First-principles data

formula	space group	case	functional	remark	result
rhombohedral Ca4N2HCl	#166	-	PET-MAD-S 1.6 (machine-learned potential)	-	lowest optical phonon at the zone centre (negative if imaginary) 71.93 cm⁻¹
monoclinic gold manganese oxide AuMnO2	#12	-	HSE	not the ground state	lowest optical phonon at the zone centre (negative if imaginary) 103.9 cm⁻¹
tetragonal palladium gallium silicide Pd2GaSi	#123	-	GGA-PBEsol	-	lowest optical phonon at the zone centre (negative if imaginary) 70.56 cm⁻¹; resistivity from phonons at 300 K (in the basal plane) 17.44 μΩ cm; resistivity from phonons at 300 K (along c) 19.77 μΩ cm; electron-phonon coupling constant λ 0.617; electrons' mean free path at 300 K 5.947 nm
rhombohedral Ba-Pt compound BaPt3	#166	[11-20] axis strained uniaxially by -4.5%	HSE12	-	lowest optical phonon at the zone centre (negative if imaginary) 27.83 cm⁻¹
tetragonal ordered Mg0.5Cd0.25Zn0.25Se	#115	(110) plane strained biaxially by -2%	GGA-PBEsol	-	lowest optical phonon at the zone centre (negative if imaginary) 38.55 cm⁻¹; mean electronic relative permittivity 5.981; long-wavelength refractive index (mean over directions) 2.446
tetragonal Ga2ZnSiAs4	#121	(100) plane strained biaxially by -2%	HSE	-	lowest optical phonon at the zone centre (negative if imaginary) 78.23 cm⁻¹
rhombohedral cadmium zinc indium oxide CdZn2In2O6	#160	under 10 GPa pressure	GGA-PBEsol	-	lowest optical phonon at the zone centre (negative if imaginary) 29.19 cm⁻¹
ZnSiPBi	I212121	-	GGA-PBEsol	-	lowest optical phonon at the zone centre (negative if imaginary) 48.44 cm⁻¹